Simulation summary

With HSE, we obtain for Al15WO24 (space group R32) a calculated fundamental gap including spin–orbit effects of 3.25 eV.
Calculations on Cu6SnWS8 (space group P-4m2) with HSE yield a calculated fundamental gap including spin–orbit effects of 0.60 eV.
With HSE, we obtain for Li3CuGa4Si8O24 (space group P1) a calculated fundamental gap including spin–orbit effects of 3.39 eV.
With r2SCAN+U, we obtain for PbNi37O38 (space group R-3) a calculated fundamental gap including spin–orbit effects of 1.91 eV.
With HSE, we obtain for Li3Sr2CuSi2O8 (space group P2) a calculated fundamental gap including spin–orbit effects of 3.95 eV.
With HSE, we obtain for CsAlSb4 (space group Pnma) a calculated fundamental gap including spin–orbit effects of 0.79 eV and an energy relative to competing phases of -27 meV atom⁻¹.
With HSE, we obtain for CdZn3Sn4N8 (space group P-4m2) a calculated fundamental gap including spin–orbit effects of 0.91 eV.
With HSE, we obtain for Mg5OsTe36O78 (space group P3) a calculated fundamental gap including spin–orbit effects of 1.06 eV.
With HSE, we obtain for LuCuMg2W4O16 (space group P2/c) a calculated fundamental gap including spin–orbit effects of 2.38 eV, a crystal density of 7.64 g cm⁻³ and an energy relative to competing phases of 30 meV atom⁻¹.
Calculations on LiCd2In5As4Te4 (space group P-421m) with HSE yield a calculated fundamental gap including spin–orbit effects of 0.15 eV.
With HSE, we obtain for AgAl9P4Se8 (space group C2) a calculated fundamental gap including spin–orbit effects of 2.00 eV.
With HSE06+D3, we obtain for TlAl7P8S32 (space group P-4) a calculated fundamental gap including spin–orbit effects of 3.09 eV and an energy relative to competing phases of 23 meV atom⁻¹.